DFT results

r2SCAN on HSE06 geometries predicts that Li on Al's site next to interstitial H in wurtzite AlN (P63mc) (charge +1, spin 1, about Cs symmetry, nucleus: N with 3 Al at 1.85 to 1.86 Å and 1 Li at 1.90 Å, 3.37 Å from the atom with the most spin) (remark: the ground state is unsure) has a quadrupole coupling eQVzz/h of ¹⁴N of -0.19 MHz and a net spin on the atom (in its Voronoi cell) of 0.097 electrons.